DFT results

Q: What does r²SCAN on r²SCAN+rVV10 geometries give for a free-standing ZrO2 slab (parent phase: tetragonal P42/nmc, orientation: (101), cation layers: 6) (indexed on a 3.6 × 3.6 × 5.2 Å cell, with 2 H2O taken up on each face, doped with 2 N for O and 1 O vacancy per 45 Å² cell, dopants in the middle layers) (remark: not checked against measurements; sensitive to the arrangement of H)?
A: The magnitude of the change on doping in the vacuum-level step is 0.17 eV.